{"compound": "V2N", "space_group": "P-31m", "system": "Li migration by the vacancy mechanism, on V's site, paired with a vacancy of V", "method": "optB86b-vdW on r2SCAN geometries", "remark": "not checked against measurements; a structure wasn't relaxed in its final electronic state; activation energies built on it missed their lab check", "in-plane migration barrier, (001) plane [eV]": 2.92, "upper bound on the migration barrier for three-dimensional diffusion [eV]": 2.98, "E_saddle,max (solute hops) − E_min (solute–vacancy pair) [eV]": 1.41}
{"compound": "rhombohedral LaAlO3", "space_group": "R-3c", "system": "B on O's site, with the pure elements as reservoirs", "method": "HSE06", "remark": "not checked against measurements", "ΔEf(q = +3) with the Fermi energy at the VBM [eV]": -0.74, "ΔEf(q = +2) with the Fermi energy at the VBM [eV]": 2.80, "ΔEf(q = -1) with the Fermi energy at the VBM [eV]": 14.05, "ΔEf(q = -2) with the Fermi energy at the VBM [eV]": 18.39, "ΔEf(q = -3) with the Fermi energy at the VBM [eV]": 23.14}
{"compound": "CHNH2/RuAl(110) with mixed Al/Ru termination", "method": "rev-vdW-DF2", "net Bader charge of the adsorbate [e]": -0.61, "work function change upon adsorption at one adsorbate per 1.01 nm² [eV]": -0.65, "largest harmonic frequency of the adsorbed species [cm-1]": 3357}
{"compound": "zirconium disilicide", "space_group": "Cmcm, No. 63", "system": "suspended (010)-oriented film, 0.99 nm in thickness,, slab of 6 atomic planes cleaved to leave Si 2.14 Å above the underlying Zr plane on each face, conduction along [100] at 300 K", "method": "RPBE on rescaled r2SCAN geometries", "remark": "not checked against measurements", "Sharvin conductance per unit width [G₀/nm]": 11.5, "area-specific ballistic conductance G_bal/A [×10¹⁵ S/m²]": 0.893, "ratio of ballistic conductance per cross-sectional area to that of the bulk": 2.62, "fraction of bulk conductivity at the same constant scattering time": 1.66}
{"compound": "Al", "space_group": "Fm-3m", "system": "Cd migration by the vacancy mechanism, on Al's site, paired with a vacancy of Al", "method": "RPBE on r2SCAN geometries", "remark": "not checked against measurements", "activation energy for migration in three dimensions [eV]": 0.62, "E_saddle,max (solute hops) − E_min (solute–vacancy pair) [eV]": 0.28, "solute–vacancy binding energy (positive = attractive) [eV]": 0.14}
{"compound": "amorphous oxide of In and Zn in the atomic ratio 1:1", "system": "O atom (neighbours Zn at 2.00 Å (which has 4 O), In at 2.12 Å (6 O), In at 2.13 Å (3 O), In at 2.25 Å (6 O); 3.93 Å from the defect) at an O vacancy holding one H (charge 0; as H on metal; the missing O was bonded to 2 In and 1 Zn; nearest metals Zn at 1.9 Å, In at 2.1 Å, In at 2.9 Å, In at 3.2 Å and In at 3.4 Å)", "method": "HSE06 on r2SCAN geometries", "remark": "not checked against measurements; a learned potential made the glass; it may ionize in a larger cell; this form is never the stable one in HSE06", "isotropic ¹⁷O hyperfine constant a_iso [MHz]": -52.5, "principal value of A(¹⁷O) with the smallest magnitude [MHz]": -43.3, "¹⁷O HFC tensor principal value of intermediate magnitude [MHz]": -43.6, "principal ¹⁷O hyperfine coupling constant of largest magnitude [MHz]": -70.4}
{"compound": "Al on Si's site near the interface of nitrided SiO2 on the polar faces of 4H-SiC", "system": "Si-face 4H-SiC(0001)/nitrided SiO2 interface 1, 0.5 Å on the 4H-SiC side", "method": "TASK", "remark": "one site in one model; one charge is only metastable; the same calculation in HSE06 missed its lab check", "ε(0/-1) − E_VBM, 4H-SiC [eV]": -0.02}
{"compound": "C54-type TiSi2(001), clean and reconstructed, after Br adsorption at 11.5 nm⁻²", "system": "surface unit cell of 1.57 nm²", "method": "r2SCAN+rVV10", "remark": "a rebuilt layer, which a real surface needn't reach", "number of back bonds broken in the simulation cell": 32}
{"compound": "GaH(CH3)2 + H2 → GaH2(CH3) + CH4 (gas-phase protonolysis)", "method": "transition-state theory with Eckart tunneling on CCSD(T)//ωB97X-D3(BJ)", "remark": "the same calculation in ωB97M-V missed its lab check on rates; its basis overbinds saddles with such heavy atoms, so the barrier is probably too low", "log10(k∞/cm³ molecule⁻¹ s⁻¹) at 100 °C": -30.5, "log10(k∞/cm³ molecule⁻¹ s⁻¹) at 200 °C": -26.7, "log10(k∞/cm³ molecule⁻¹ s⁻¹) at 300 °C": -24.2, "log10(k∞/cm³ molecule⁻¹ s⁻¹) at 400 °C": -22.3}
{"compound": "SiCl4* scission to SiCl3* + Cl* over Ni-terminated δ-phase Ni2Si (100) (lattice axes b < a < c) carrying 2.9 preadsorbed PF3 per nm²", "system": "1.05 nm² surface supercell", "method": "harmonic transition-state theory on RPBE//rev-vdW-DF2", "remark": "the layer rearranges into a higher form than its reference, and a lower one may exist; the saddle is mainly another motion than the bond's breaking", "log10 of the reverse rate constant in s⁻¹ at 300 °C, per site at unit coverages": 0.1}
{"compound": "an O vacancy near the interface of HfSiO4 on Si(001)", "system": "0.4 Å into the amorphous HfSiO4 from interface 1, the upper (001) face of Si against HfSiO4, total charge 0, reaction: the O vacancy + H2 → 2 H on its cations", "method": "RPBE", "remark": "one path at one site in one model; not checked against measurements", "energy of the initial state with respect to the neutral site plus free H2 [eV]": 0.82, "apparent reaction barrier measured from the isolated neutral site and gaseous H2 [eV]": 1.69, "formation energy of the final state from the neutral site and gas-phase H2 [eV]": 0.79}
{"compound": "Nb4N3", "space_group": "I4/mmm, No. 139", "system": "Si_i", "method": "optB86b-vdW on r2SCAN geometries", "remark": "not checked against measurements", "heat of solution of Si from bulk silicon [eV]": 2.89}
{"compound": "the aqueous conversion of [Sn(C3H2O4)(OH)]⁻ (distorted trigonal pyramidal, singlet, ligand bound by 2 carboxyl O) to [Sn(C3H2O4)(OH)(H2O)]⁻ (trigonal pyramidal, singlet, ligand bound by 1 carboxyl O)", "system": "balanced by liquid water; ligand, in any protonation state: malonate", "method": "PBE0-D3(BJ)/SMD//B3LYP-D4 with no outer waters", "remark": "not checked against measurements", "standard Gibbs energy change at 25 °C [kJ/mol]": 27.1}
{"compound": "β-Si3N4(0001) with 6.0 NH2 and 6.0 NH per nm²", "system": "band of the wag of NH2 bonded to Mo (mixed with the torsion of NH2 bonded to Mo; one mode per cell) at the reacting site after the step N-MoF5* + NH3 → N-MoF4(NH2)* + HF (earlier: MoF6 binds at N-H and loses F as HF; one surface proton had also moved), 1.5 nm² cell", "method": "PBEsol", "remark": "not checked against measurements; the product may have lower forms; rough, from few k-points", "infrared band strength per cell, summed over the two in-plane axes [km/mol]": 350}
{"compound": "reaction Al(CH3CH(CH2)CH3)3Cl* + Cu* → Al(CH3CH(CH2)CH3)2Cl* + Cu(CH3CH(CH2)CH3)* on Al/Cu-terminated η2-CuAl(001) (axes b < c < a)", "method": "optB88-vdW//rev-vdW-DF2", "remark": "the same calculation in rev-vdW-DF2 missed its lab check; only an estimate, as no saddle converged", "transition-state energy relative to the separately adsorbed reactants [eV]": 0.70}
{"compound": "the reaction RhF* → Rh* + F* on Rh(111) precovered with 11.9 Zn per nm²", "system": "1.01 nm² cell", "method": "harmonic transition-state theory on optB88-vdW//rev-vdW-DF2", "remark": "the same calculation in rev-vdW-DF2 missed its lab check on clean surfaces' barriers; the surface itself rearranges; the layer rearranges into a higher form than its reference, and a lower one may exist", "log10 of the reverse rate constant in s⁻¹ at 300 °C, per site at unit coverages": 9.5}
{"compound": "reaction cyclo[CH2CH2CHCHCH]* → CpH* + H* on Mo/Si-terminated tetragonal MoSi2(110)", "method": "harmonic transition-state theory on optB88-vdW//rev-vdW-DF2", "remark": "the same calculation in rev-vdW-DF2 missed its lab check on barriers", "base-10 logarithm of the forward reaction rate constant in s⁻¹ at 200 °C": 8.4, "base-10 logarithm of the forward reaction rate constant in s⁻¹ at 300 °C": 9.1, "base-10 logarithm of the forward reaction rate constant in s⁻¹ at 400 °C": 9.6, "log10 of the reverse rate constant in s⁻¹ at 300 °C, per site at unit coverages": 7.4}
{"compound": "hydroxylated m-HfO2(-111) with terminal and bridging OH coverages of 2.3 and 2.3 nm⁻²", "system": "N atom (bonded to 2 C and Ta; one of 5 alike) of intact adsorbed Ta(NMe2)5, adsorbed at a surface density of 0.76 × 10¹⁴ per cm²", "method": "PBEsol ΔSCF on r2SCAN+rVV10 geometries", "remark": "not checked against measurements; at best metastable, as a reacted form is lower", "core-level N 1s binding-energy shift relative to N bonded to 2 C and Ta in gaseous Ta(NMe2)5, a mean over 5 such atoms [eV]": -0.74}
{"compound": "CF2 adsorbed on a fluorinated anatase TiO2(001) surface with 4.7 F per nm² in terminal (singly coordinated) sites", "system": "not dissociated, surface concentration 0.78E14 cm-2", "method": "RPBE-D3//r2SCAN+rVV10", "remark": "not checked against measurements; distant slab atoms move, so it may depend on the cell's size; the real surface's reconstruction is left out; at best metastable, as a reacted form is lower in r2SCAN+rVV10", "adsorption energy, negative when adsorption is favourable [eV]": -0.73}
{"compound": "dissociation of adsorbed H2 into 2 adsorbed H on Ru(10-15) precovered with 1.8 2,4-dimethylpentadienyl per nm²", "system": "1.69 nm² cell, dmpd: 2,4-dimethylpentadienyl", "method": "harmonic transition-state theory on RPBE//rev-vdW-DF2", "remark": "an adsorbed state may be short-lived; it may split as it lands", "base-10 logarithm of the forward reaction rate constant in s⁻¹ at 200 °C": 13.0, "base-10 logarithm of the forward reaction rate constant in s⁻¹ at 300 °C": 13.0, "base-10 logarithm of the forward reaction rate constant in s⁻¹ at 400 °C": 13.0}
{"compound": "Ti(CH3O)3I + CH3OH → Ti(CH3O)4 + HI (gas-phase protonolysis)", "method": "collision-limit rate theory on PBE0-D3(BJ)//ωB97X-D3(BJ)", "remark": "the same calculation in ωB97M-V missed its lab check on rates; no saddle was found, and the real rate may be far lower; a second search found a slower path, over a saddle", "log10 of an upper bound on the high-pressure-limit rate coefficient in cm³ molecule⁻¹ s⁻¹ at 100 °C": -14.4, "log10 of an upper bound on the high-pressure-limit rate coefficient in cm³ molecule⁻¹ s⁻¹ at 200 °C": -13.5, "log10 of an upper bound on the high-pressure-limit rate coefficient in cm³ molecule⁻¹ s⁻¹ at 300 °C": -12.9, "log10 of an upper bound on the high-pressure-limit rate coefficient in cm³ molecule⁻¹ s⁻¹ at 400 °C": -12.5}
{"compound": "Cl adsorbed on clean InP(110), coverage 10.9 nm⁻²", "system": "surface unit cell of 1.47 nm²", "method": "r2SCAN+rVV10", "remark": "a rebuilt layer, which a real surface needn't reach", "mean QTAIM (Bader) atomic charge of surface In in the modified surface, 1 added Cl attached [e]": 1.08, "mean d(In–P) of intact back bonds, post-modification, surface In with 1 added Cl [Å]": 2.526}
{"compound": "the reaction Hf(CH3O)(MeCp)2N* → Hf(CH3O)(MeCp)2* + N* on Hf/N-terminated HfN(100)", "method": "r2SCAN+rVV10//rev-vdW-DF2", "remark": "this method puts whole depositions too far uphill", "energy change of the surface reaction, each species adsorbed on its own [eV]": 2.19}
{"compound": "c-boron nitride", "system": "(V_B–Mg_B) defect complex, most stable configuration on the diffusion path", "method": "HSE06", "remark": "the pair may not be bound; not checked against measurements", "trace of the relaxation volume tensor for q = -4, EF at the VBM [Å^3]": 14.7, "relaxation volume in charge state -4 with the Fermi level at the conduction band minimum [Å^3]": 12.5}
{"compound": "reaction Ir(C2H4)2(Cp)* → Ir(cyclo[CCHCHCHCH])(C2H4)2* + H* on Ir(111) precovered with 3.7 NH per nm²", "system": "1.61 nm² surface supercell", "method": "harmonic transition-state theory on optB88-vdW//rev-vdW-DF2", "remark": "the same calculation in rev-vdW-DF2 missed its lab check on clean surfaces' barriers; the layer has a lower arrangement that the search missed; the layer rearranges into a lower form than its reference; the search may have missed a lower arrangement of the layer; any barrier to entering the layer is left out; may be too fast, as any rise to the separated fragments isn't counted", "log10 of the reactive uptake coefficient at 300 °C, excluding site blocking by the layer": 0.0}
{"compound": "cassiterite (stannic oxide)", "system": "C_O, q = -1, S = 1/2, n_def = 1 × 10²⁰ cm⁻³, no scattering by free electrons or holes", "method": "r2SCAN + T-matrix and Boltzmann transport", "remark": "this method missed its lab check on dopants that give free carriers; the defect's scattering is probably a little low; leaves out scattering by the defect's spin or reorientation", "average defect scattering rate of 1.5 THz phonons from the force-constant difference alone [ns⁻¹]": 0.26, "average defect scattering rate of 2 THz phonons from the force-constant difference alone [ns⁻¹]": 0.90, "average defect scattering rate of 3 THz phonons from the force-constant difference alone [ns⁻¹]": 11, "average defect scattering rate of 4 THz phonons from the force-constant difference alone [ns⁻¹]": 26, "average defect scattering rate of 6 THz phonons from the force-constant difference alone [ns⁻¹]": 26, "average defect scattering rate of 8 THz phonons from the force-constant difference alone [ns⁻¹]": 49}
{"compound": "yttrium adatom on silver (111)", "method": "RPBE", "remark": "the same calculation in r2SCAN+rVV10 missed its lab check on barriers", "hopping diffusion barrier E_hop along the lowest-barrier direction [eV]": 0.006}
{"compound": "Si(100)-(2×1), with one Cl on each dimer atom", "system": "one impact of a neutral 50 eV Kr atom, incident along the normal, on a line that passes 1.91 Å from Si 1.2 Å below the top and 0.14 Å from Si 2.5 Å below the top, slab at 0 K, depths below the host's highest atom, negative above it", "method": "r2SCAN molecular dynamics", "remark": "one trajectory, not a mean", "r(projectile–nearest atom) at t = 38 fs [Å]": 2.81, "r(projectile–nearest atom) at t = 44.3 fs [Å]": 2.41, "r(projectile–nearest atom) at t = 58.2 fs [Å]": 1.63, "r(projectile–nearest atom) at t = 117 fs [Å]": 3.09, "r(projectile–nearest atom) at t = 316.2 fs [Å]": 2.75, "r(projectile–nearest atom) at t = 583.2 fs [Å]": 2.51}
{"compound": "pristine Si0.5Ge0.5(100) in the p(2×2) asymmetric-dimer configuration", "system": "one impact of a neutral 50 eV Ar atom, impact at θi = 75°, aimed 1.37 Å off Ge lying 1.4 Å below the top and 1.78 Å off Si lying 0.9 Å below the top, slab held at 0 K, depths counted downward from the highest host atom, negative above it", "method": "r2SCAN molecular dynamics", "remark": "one trajectory, not a mean", "change in potential energy ΔU at t = 25.9 fs [eV]": -0.02, "change in potential energy ΔU at t = 30.1 fs [eV]": -0.04, "change in potential energy ΔU at t = 72 fs [eV]": 0.34, "change in potential energy ΔU at t = 99.5 fs [eV]": 5.45, "change in potential energy ΔU at t = 111 fs [eV]": 2.02, "change in potential energy ΔU at t = 158.6 fs [eV]": 3.36}
{"compound": "Σ5 (001) coincidence-site-lattice twist boundary decorated with copper in body-centred cubic molybdenum", "system": "solute coverage 1.01 atoms/nm²", "method": "PBEsol", "remark": "the same calculation in r2SCAN missed its lab check", "lowest segregation energy E_seg,min with respect to the most stable solute site in bulk Mo (negative if bound) [eV]": -0.80}
{"compound": "wurtzite gallium(III) nitride", "system": "(Ga_i–As_N) defect complex, lowest-energy configuration for each charge state", "method": "HSE06", "remark": "not checked against measurements", "defect level E(+3/+1) − Ev, hydrostatic strain with ΔV/V₀ = -1.5% [eV]": 2.080, "defect level E(+3/+1) − Ev, hydrostatic strain with ΔV/V₀ = +1.5% [eV]": 1.958, "(+3/+1) charge transition level above the VBM at -2% biaxial strain in the (001) plane [eV]": 2.125, "(+3/+1) charge transition level above the VBM at +2% biaxial strain in the (001) plane [eV]": 1.774, "Fermi level above EV at which the stable charge state changes between +3 and +1, for the lowest-energy defect orientation at -1% strain under uniaxial stress along [100] [eV]": 1.955, "Fermi level above EV at which the stable charge state changes between +3 and +1, for the lowest-energy defect orientation at +1% strain under uniaxial stress along [100] [eV]": 1.942}
{"compound": "H interstitial in 1:2:4 (Al:Sn:Zn) amorphous Al-Sn-Zn oxide", "system": "two H–Zn bonds (1.75 Å, 1.77 Å), first O neighbour of H at 2.38 Å, defect in the 0 charge state", "method": "r²SCAN", "remark": "a learned potential made the glass", "QB(H) [e]": -0.20}